DFT results

bixbyite In2O3 (Ia-3), Al on In's site next to C on O's site, charge +2, on the In site with 6 O at 2.13 to 2.23 Å / r²SCAN (remark: such values missed their lab check, which had only other elements) / initial-state chemical shift of the indium 3d binding energy for one atom 3.0 Å from the centre of the defect, referenced to the perfect lattice: 0.96 eV / initial-state chemical shift of the indium 3d binding energy for one atom 3.1 Å from the centre of the defect, referenced to the perfect lattice: 0.91 eV / initial-state ΔEB(In 3d), defective minus perfect crystal, for a single atom 3.3 Å from the defect centre (lower signed value of 2 site types there): 0.90 eV / initial-state ΔEB(In 3d) w.r.t. perfect crystal (one atom at r = 3.3 Å from defect center, higher-valued of 2 site types at this r): 1.09 eV / initial-state chemical shift of the indium 3d binding energy for one atom 3.5 Å from the centre of the defect, referenced to the perfect lattice: 1.15 eV / initial-state chemical shift of the In 3d binding energy with respect to the defect-free host, averaged over 2 atoms located 3.8 Å from the center of the defect: 0.82 eV
monoclinic InGaZnO4 (P2/m), Ga(Zn), net charge +1, row-wise ordering of Ga and Zn atoms / r²SCAN (remark: such values missed their lab check, which had only other elements) / initial-state chemical shift of the indium 3d binding energy for one atom 3.5 Å from the centre of the defect, referenced to the perfect lattice: 0.31 eV
zinc blende InP (F-43m), In(i), charge state +1 / r²SCAN (remark: such values missed their lab check, which had only other elements; one k-point can split like atoms by about 0.3 eV) / initial-state chemical shift of the indium 3d binding energy for one atom 0.0 Å from the centre of the defect, referenced to the perfect lattice: -0.40 eV / initial-state chemical shift of the P 2p binding energy with respect to the defect-free host, averaged over 4 atoms located 2.7 Å from the center of the defect: 0.46 eV / initial-state chemical shift of the In 3d binding energy with respect to the defect-free host, averaged over 6 atoms located 3.1 Å from the center of the defect: 0.52 eV / initial-state chemical shift of the P 2p binding energy with respect to the defect-free host, averaged over 5 atoms located 4.9 Å from the center of the defect: 0.28 eV